First-principles data

Hf3Ir2RhAl3 in P-62m
functional: HISS
computed bandgap: 0.0 eV

PdAuIn₂(110) in P4/mmm, tetragonal, 9.4 Å thick film
functional: HSE06
computed bandgap: 0.0 eV